{"compound": "V4Ga2N", "space_group": "I41/amd", "method": "DFT (r2SCAN)", "V 3d contribution to N(EF) in states per eV per V atom": 0.67, "Ga 4s contribution to N(EF) in states per eV per Ga atom": 0.018, "Ga 4p contribution to N(EF) in states per eV per Ga atom": 0.11, "N 2p contribution to N(EF) in states per eV per N atom": 0.058}
{"compound": "Au4Tm", "space_group": "I4/m", "method": "DFT (r2SCAN)", "Tm 5d contribution to N(EF) in states per eV per Tm atom": 0.55, "Au 5d contribution to N(EF) in states per eV per Au atom": 0.051}
{"compound": "Ti2Hf3Sb3", "space_group": "P63/mcm", "method": "DFT (r2SCAN)", "Hf 5d contribution to N(EF) in states per eV per Hf atom": 1.09, "Ti 3d contribution to N(EF) in states per eV per Ti atom": 1.12, "Sb 5s contribution to N(EF) in states per eV per Sb atom": 0.023, "Sb 5p contribution to N(EF) in states per eV per Sb atom": 0.080}
{"compound": "rock-salt LaS", "space_group": "Fm-3m", "method": "r2SCAN+rVV10", "La 5d contribution to N(EF) in states per eV per La atom": 0.81, "La 4f contribution to N(EF) in states per eV per La atom": 0.20, "S 3p contribution to N(EF) in states per eV per S atom": 0.063}
{"compound": "AgPt2Te3", "space_group": "P-3m1", "method": "DFT (r2SCAN)", "Ag 4d contribution to N(EF) in states per eV per Ag atom": 0.025, "Pt 5d contribution to N(EF) in states per eV per Pt atom": 0.075, "Te 5s contribution to N(EF) in states per eV per Te atom": 0.006, "Te 5p contribution to N(EF) in states per eV per Te atom": 0.20}
{"compound": "Na2AgPbF6", "space_group": "R3", "method": "DFT (r2SCAN)", "Ag 4d contribution to N(EF) in states per eV per Ag atom": 0.68, "Pb 6s contribution to N(EF) in states per eV per Pb atom": 0.68, "Pb 6p contribution to N(EF) in states per eV per Pb atom": 0.034, "F 2p contribution to N(EF) in states per eV per F atom": 0.21}
{"compound": "In2Ag2PdNiZr2", "space_group": "P-4m2", "method": "DFT (r2SCAN)", "Zr 4d contribution to N(EF) in states per eV per Zr atom": 0.77, "Ni 3d contribution to N(EF) in states per eV per Ni atom": 0.46, "Pd 4d contribution to N(EF) in states per eV per Pd atom": 0.15, "Ag 4d contribution to N(EF) in states per eV per Ag atom": 0.074, "In 5s contribution to N(EF) in states per eV per In atom": 0.012, "In 5p contribution to N(EF) in states per eV per In atom": 0.24}
{"compound": "PtPd4Ba2Sb3", "space_group": "P-4m2", "method": "DFT (r2SCAN)", "Ba 5d contribution to N(EF) in states per eV per Ba atom": 0.41, "Pd 4d contribution to N(EF) in states per eV per Pd atom": 0.39, "Pt 5d contribution to N(EF) in states per eV per Pt atom": 0.78, "Sb 5s contribution to N(EF) in states per eV per Sb atom": 0.037, "Sb 5p contribution to N(EF) in states per eV per Sb atom": 0.65}
{"compound": "GaLa6Sb2", "space_group": "P-62m", "method": "r2SCAN+rVV10", "La 5d contribution to N(EF) in states per eV per La atom": 0.61, "La 4f contribution to N(EF) in states per eV per La atom": 0.057, "Ga 4s contribution to N(EF) in states per eV per Ga atom": 0.010, "Ga 4p contribution to N(EF) in states per eV per Ga atom": 0.16, "Sb 5s contribution to N(EF) in states per eV per Sb atom": 0.008, "Sb 5p contribution to N(EF) in states per eV per Sb atom": 0.071}
{"compound": "AuTbGe", "space_group": "P63mc", "method": "DFT (r2SCAN)", "Tb 5d contribution to N(EF) in states per eV per Tb atom": 0.25, "Au 5d contribution to N(EF) in states per eV per Au atom": 0.031, "Ge 4s contribution to N(EF) in states per eV per Ge atom": 0.005, "Ge 4p contribution to N(EF) in states per eV per Ge atom": 0.051}
{"compound": "MnIn2Cr2S6", "space_group": "C2/m", "method": "DFT (r2SCAN)", "Mn 3d contribution to N(EF) in states per eV per Mn atom": 0.029, "In 5s contribution to N(EF) in states per eV per In atom": 0.082, "In 5p contribution to N(EF) in states per eV per In atom": 0.034, "Cr 3d contribution to N(EF) in states per eV per Cr atom": 0.24, "S 3p contribution to N(EF) in states per eV per S atom": 0.049}
{"compound": "BaSrLa2Se4", "space_group": "P2/m", "method": "r2SCAN+rVV10", "Ba 5d contribution to N(EF) in states per eV per Ba atom": 0.49, "Sr 4d contribution to N(EF) in states per eV per Sr atom": 0.33, "La 5d contribution to N(EF) in states per eV per La atom": 0.99, "La 4f contribution to N(EF) in states per eV per La atom": 0.16, "Se 4p contribution to N(EF) in states per eV per Se atom": 0.057}
{"compound": "NiYGe", "space_group": "Imm2", "method": "DFT (r2SCAN)", "Y 4d contribution to N(EF) in states per eV per Y atom": 0.39, "Ni 3d contribution to N(EF) in states per eV per Ni atom": 0.46, "Ge 4s contribution to N(EF) in states per eV per Ge atom": 0.014, "Ge 4p contribution to N(EF) in states per eV per Ge atom": 0.31}
{"compound": "Ni3La2Si", "space_group": "Fmmm", "method": "DFT (r2SCAN)", "La 5d contribution to N(EF) in states per eV per La atom": 0.53, "La 4f contribution to N(EF) in states per eV per La atom": 0.063, "Ni 3d contribution to N(EF) in states per eV per Ni atom": 0.47, "Si 3p contribution to N(EF) in states per eV per Si atom": 0.64}
{"compound": "CaIrZnIn", "space_group": "Cmc21", "method": "DFT (r2SCAN)", "Ca 3d contribution to N(EF) in states per eV per Ca atom": 0.36, "Ir 5d contribution to N(EF) in states per eV per Ir atom": 0.59, "Zn 3d contribution to N(EF) in states per eV per Zn atom": 0.014, "In 5s contribution to N(EF) in states per eV per In atom": 0.060, "In 5p contribution to N(EF) in states per eV per In atom": 0.75}
{"compound": "NiFe2P3O12", "space_group": "R-3c", "method": "r2SCAN+U", "Ni 3d contribution to N(EF) in states per eV per Ni atom": 0.13, "Fe 3d contribution to N(EF) in states per eV per Fe atom": 0.28, "P 3p contribution to N(EF) in states per eV per P atom": 0.006, "O 2p contribution to N(EF) in states per eV per O atom": 0.55}
{"compound": "Pd2Sr3", "space_group": "P4/mbm", "method": "DFT (r2SCAN)", "Sr 4d contribution to N(EF) in states per eV per Sr atom": 0.21, "Pd 4d contribution to N(EF) in states per eV per Pd atom": 0.044}
{"compound": "BaSrMg2Bi4", "space_group": "I4mm", "method": "r2SCAN+rVV10", "Ba 5d contribution to N(EF) in states per eV per Ba atom": 0.35, "Sr 4d contribution to N(EF) in states per eV per Sr atom": 0.25, "Bi 6s contribution to N(EF) in states per eV per Bi atom": 0.004, "Bi 6p contribution to N(EF) in states per eV per Bi atom": 0.21}
{"compound": "SrRhCuSb2", "space_group": "P4/nmm", "method": "DFT (r2SCAN)", "Sr 4d contribution to N(EF) in states per eV per Sr atom": 0.37, "Rh 4d contribution to N(EF) in states per eV per Rh atom": 1.21, "Cu 3d contribution to N(EF) in states per eV per Cu atom": 0.081, "Sb 5s contribution to N(EF) in states per eV per Sb atom": 0.043, "Sb 5p contribution to N(EF) in states per eV per Sb atom": 0.40}
{"compound": "AuV4C2S", "space_group": "P-6m2", "method": "DFT (r2SCAN)", "V 3d contribution to N(EF) in states per eV per V atom": 1.21, "Au 5d contribution to N(EF) in states per eV per Au atom": 0.29, "C 2p contribution to N(EF) in states per eV per C atom": 0.072, "S 3p contribution to N(EF) in states per eV per S atom": 0.11}
{"compound": "CuNi3Sr3", "space_group": "Cmcm", "method": "DFT (r2SCAN)", "Sr 4d contribution to N(EF) in states per eV per Sr atom": 0.40, "Ni 3d contribution to N(EF) in states per eV per Ni atom": 0.73, "Cu 3d contribution to N(EF) in states per eV per Cu atom": 0.13}
{"compound": "Zn7Cu5", "space_group": "C2/m", "method": "DFT (r2SCAN)", "Cu 3d contribution to N(EF) in states per eV per Cu atom": 0.076, "Zn 3d contribution to N(EF) in states per eV per Zn atom": 0.007}
{"compound": "Rh3La6P", "space_group": "P21/m", "method": "DFT (r2SCAN)", "La 5d contribution to N(EF) in states per eV per La atom": 0.65, "La 4f contribution to N(EF) in states per eV per La atom": 0.062, "Rh 4d contribution to N(EF) in states per eV per Rh atom": 0.10, "P 3p contribution to N(EF) in states per eV per P atom": 0.16}
{"compound": "V12MnSi3", "space_group": "Pmmm", "method": "DFT (r2SCAN)", "V 3d contribution to N(EF) in states per eV per V atom": 0.96, "Mn 3d contribution to N(EF) in states per eV per Mn atom": 0.49, "Si 3p contribution to N(EF) in states per eV per Si atom": 0.12}